Simulation summary

crystal & symmetry & method & theoretical smallest valence-to-conduction band separation at the same k-point [eV] \\
\hline
Li2PaIrO6 & R-3 & r2SCAN & 0.35 \\